Computed values

Formula	Symmetry	Functional	Reaction energy ΔE_rxn for loss of manganese as a solid [eV per Mn atom]
tetragonal Mn₄Pd₃Pt	I4/mmm, #139	DFT (r2SCAN)	0.81
tetragonal Mn₂RhIr	P4/mmm, #123	DFT (r2SCAN)	0.78
tetragonal Mn₂RhPt	I4/mmm, #139	DFT (r2SCAN)	0.84